Simulation summary

formula  symmetry  case  method  result
hexagonal La2O2S  -  -0.75% (0001) biaxial strain  LDA (VWN)  calculated band gap 2.84 eV
mercury gallium vanadium oxide Hg4GaVO8  F222, No. 22  [001], [010] shear strain component = +5.4%  PBE+D3(BJ)  strain energy per atom 0.787 meV/atom; τ 0.307 GPa